Relaxed structures from a DFT study of SiH3(NiPr2) adsorbed on Si(111), with one Cl on each top Si atom

They can include metastable forms and reference structures, such as a clean host or a free molecule. Learned potentials proposed many of the starting structures, and made any amorphous part.

A slab (C6Cl9H26NSi55), relaxed in r2SCAN+rVV10 with the first 27 atoms held:
97
Lattice="11.531 0 0 -5.7655 9.9862 0 0 0 32" pbc="T T F"
H 1.921 1.11 5
H 5.765 1.11 5
H 9.609 1.11 5
H 0 4.439 5
H 3.843 4.439 5
H 7.687 4.439 5
H -1.922 7.767 5
H 1.921 7.767 5
H 5.765 7.767 5
Si 1.922 1.11 6.495
Si 5.766 1.11 6.495
Si 9.609 1.11 6.495
Si 0 4.438 6.495
Si 3.844 4.438 6.495
Si 7.687 4.438 6.495
Si -1.922 7.767 6.495
Si 1.922 7.767 6.495
Si 5.766 7.767 6.495
Si 0 0 7.28
Si 3.844 0 7.28
Si 7.687 0 7.28
Si -1.922 3.329 7.28
Si 1.922 3.329 7.28
Si 5.766 3.329 7.28
Si -3.844 6.657 7.28
Si 0 6.657 7.28
Si 3.844 6.657 7.28
Si -0.001 0 9.628
Si 3.845 0.001 9.629
Si 7.687 0 9.627
Si -1.921 3.328 9.629
Si 1.923 3.329 9.63
Si 5.765 3.328 9.629
Si -3.843 6.657 9.628
Si 0.002 6.657 9.629
Si 3.844 6.658 9.629
Si 0.001 2.218 10.417
Si 3.844 2.219 10.419
Si 7.688 2.218 10.415
Si -1.92 5.547 10.413
Si 1.924 5.548 10.417
Si 5.766 5.547 10.413
Si -3.842 8.877 10.412
Si 0.001 8.877 10.415
Si 3.842 8.877 10.415
Si 0.001 2.217 12.773
Si 3.844 2.22 12.777
Si 7.687 2.218 12.77
Si -1.92 5.547 12.767
Si 1.925 5.548 12.773
Si 5.765 5.548 12.767
Si -3.844 8.878 12.766
Si 0.001 8.878 12.77
Si 3.84 8.879 12.77
Si 1.923 1.107 13.547
Si 5.766 1.11 13.545
Si 9.61 1.111 13.546
Si 0.002 4.437 13.538
Si 3.847 4.439 13.548
Si 7.688 4.439 13.534
Si -1.922 7.767 13.532
Si 1.921 7.766 13.546
Si 5.764 7.768 13.528
Cl 1.922 1.091 15.609
Cl 5.769 1.108 15.607
Cl 9.61 1.116 15.608
Cl 0.007 4.433 15.601
Cl 3.861 4.448 15.61
Cl 7.698 4.431 15.597
Cl -1.912 7.764 15.595
Cl 1.916 7.764 15.608
Cl 5.762 7.769 15.589
H 6.382 5.886 17.84
H -3.818 8.218 17.828
H -3.015 6.194 17.877
H -0.549 6.23 17.939
H -1.821 4.026 17.973
H 5.04 6.753 18.581
H 6.301 8.953 18.58
H 8.135 3.929 18.783
C -2.405 4.386 18.824
C -2.515 5.909 18.808
C 5.968 6.217 18.795
C -1.134 6.563 18.799
H -1.218 7.651 18.76
C -4.302 8.415 18.787
H 5.73 5.333 19.389
H -3.649 9.068 19.37
C 6.948 7.117 19.547
H -1.915 4.046 19.739
H -0.572 6.299 19.7
N -3.355 6.397 19.912
H 6.469 7.392 20.495
Si -2.781 6.521 21.524
H -1.83 5.415 21.801
H -2.07 7.794 21.853
H 7.582 6.428 22.435

A slab (C6Cl9H26NSi55), relaxed in r2SCAN+rVV10 with the first 27 atoms held:
97
Lattice="11.531 0 0 -5.7655 9.9862 0 0 0 32" pbc="T T F"
H 1.921 1.11 5
H 5.765 1.11 5
H 9.609 1.11 5
H 0 4.439 5
H 3.843 4.439 5
H 7.687 4.439 5
H -1.922 7.767 5
H 1.921 7.767 5
H 5.765 7.767 5
Si 1.922 1.11 6.495
Si 5.766 1.11 6.495
Si 9.609 1.11 6.495
Si 0 4.438 6.495
Si 3.844 4.438 6.495
Si 7.687 4.438 6.495
Si -1.922 7.767 6.495
Si 1.922 7.767 6.495
Si 5.766 7.767 6.495
Si 0 0 7.28
Si 3.844 0 7.28
Si 7.687 0 7.28
Si -1.922 3.329 7.28
Si 1.922 3.329 7.28
Si 5.766 3.329 7.28
Si -3.844 6.657 7.28
Si 0 6.657 7.28
Si 3.844 6.657 7.28
Si 0 -0.001 9.628
Si 3.844 0 9.629
Si 7.687 -0.001 9.629
Si -1.922 3.329 9.628
Si 1.922 3.328 9.629
Si 5.765 3.329 9.629
Si 0 6.657 9.629
Si 3.843 6.657 9.629
Si 7.685 6.658 9.628
Si 0 2.218 10.414
Si 3.844 2.218 10.416
Si 7.688 2.219 10.414
Si -1.923 5.549 10.413
Si 1.922 5.547 10.416
Si 5.765 5.547 10.416
Si -3.843 8.877 10.415
Si 0.001 8.875 10.416
Si 3.843 8.876 10.415
Si -0.001 2.218 12.768
Si 3.845 2.22 12.773
Si 7.689 2.219 12.768
Si -1.926 5.549 12.767
Si 1.922 5.545 12.771
Si 5.764 5.547 12.772
Si -3.843 8.877 12.77
Si 0.002 8.873 12.773
Si 3.843 8.875 12.771
Si 1.922 1.11 13.54
Si 5.769 1.108 13.537
Si 9.61 1.107 13.541
Si -0.005 4.438 13.532
Si 3.844 4.437 13.547
Si 7.686 4.437 13.54
Si -1.922 7.767 13.542
Si 1.924 7.762 13.545
Si 5.767 7.767 13.538
Cl 1.918 1.112 15.604
Cl 5.777 1.106 15.6
Cl 9.611 1.107 15.604
Cl -0.018 4.439 15.593
Cl 3.838 4.432 15.611
Cl 7.68 4.437 15.602
Cl -1.922 7.768 15.605
Cl 1.933 7.751 15.608
Cl 5.766 7.766 15.599
H 3.856 2.211 17.606
H 1.756 3.647 17.894
H 1.744 5.405 18.026
H 5.989 5.512 17.98
H 3.936 6.809 18.157
C 4.064 1.975 18.65
C 1.617 4.476 18.588
H 4.695 1.084 18.683
H 5.711 3.31 18.807
Si 4.841 5.859 18.854
H 0.592 4.446 18.967
H 3.121 1.724 19.141
N 4.009 4.399 19.206
C 4.765 3.145 19.337
C 2.631 4.401 19.726
H 5.391 6.592 20.036
H 2.483 3.451 20.248
H 2.505 6.499 20.286
C 2.4 5.513 20.747
C 5.1 2.814 20.793
H 5.71 1.91 20.855
H 1.39 5.453 21.157
H 5.649 3.634 21.259
H 4.192 2.639 21.375
H 3.114 5.444 21.569

A slab (C6Cl9H26NSi55), relaxed in r2SCAN+rVV10 with the first 27 atoms held:
97
Lattice="11.531 0 0 -5.7655 9.9862 0 0 0 32" pbc="T T F"
H 1.921 1.11 5
H 5.765 1.11 5
H 9.609 1.11 5
H 0 4.439 5
H 3.843 4.439 5
H 7.687 4.439 5
H -1.922 7.767 5
H 1.921 7.767 5
H 5.765 7.767 5
Si 1.922 1.11 6.495
Si 5.766 1.11 6.495
Si 9.609 1.11 6.495
Si 0 4.438 6.495
Si 3.844 4.438 6.495
Si 7.687 4.438 6.495
Si -1.922 7.767 6.495
Si 1.922 7.767 6.495
Si 5.766 7.767 6.495
Si 0 0 7.28
Si 3.844 0 7.28
Si 7.687 0 7.28
Si -1.922 3.329 7.28
Si 1.922 3.329 7.28
Si 5.766 3.329 7.28
Si -3.844 6.657 7.28
Si 0 6.657 7.28
Si 3.844 6.657 7.28
Si 0.001 0.001 9.628
Si 3.844 0 9.628
Si 7.688 0 9.629
Si -1.922 3.329 9.628
Si 1.921 3.328 9.628
Si 5.766 3.329 9.629
Si -3.844 6.657 9.629
Si 0.001 6.656 9.629
Si 3.845 6.657 9.629
Si -0.001 2.219 10.419
Si 3.844 2.219 10.413
Si 7.689 2.219 10.415
Si -1.921 5.547 10.416
Si 1.923 5.546 10.414
Si 5.766 5.547 10.418
Si -3.843 8.876 10.414
Si 0.001 8.876 10.412
Si 3.846 8.876 10.414
Si -0.002 2.22 12.776
Si 3.845 2.219 12.768
Si 7.69 2.219 12.771
Si -1.921 5.546 12.771
Si 1.924 5.544 12.769
Si 5.767 5.547 12.775
Si -3.843 8.876 12.768
Si 0.003 8.875 12.766
Si 3.848 8.877 12.769
Si 1.923 1.109 13.537
Si 5.767 1.108 13.533
Si 9.609 1.107 13.547
Si 0.002 4.44 13.547
Si 3.846 4.436 13.545
Si 7.689 4.437 13.545
Si -1.92 7.766 13.534
Si 1.927 7.764 13.53
Si 5.769 7.767 13.545
Cl 1.92 1.113 15.601
Cl 5.76 1.115 15.596
Cl 9.597 1.099 15.609
Cl 3.845 4.426 15.608
Cl 7.692 4.435 15.607
Cl 0.003 4.453 15.609
Cl -1.928 7.77 15.597
Cl 1.929 7.762 15.59
Cl 5.775 7.772 15.608
H -0.023 7.338 17.843
H 1.324 9.661 17.839
H -3.281 9.328 17.936
H -0.815 9.366 17.876
H 3.755 1.548 17.953
H 1.382 6.599 18.605
H 2.658 8.79 18.588
C 4.339 1.196 18.807
H 5.329 1.652 18.763
C 0.458 7.146 18.806
H -2.612 7.915 18.771
C -2.697 9.003 18.8
C 1.734 9.334 18.797
C -1.316 9.658 18.804
H 7.743 0.235 19.384
H -0.201 6.503 19.393
C 0.747 8.448 19.555
H 3.848 1.543 19.719
H -3.259 9.275 19.698
N -0.476 9.179 19.912
H 1.222 8.178 20.506
Si -1.044 9.084 21.529
H 3.764 0.202 21.787
H -1.745 7.813 21.884
H 0.126 9.201 22.435
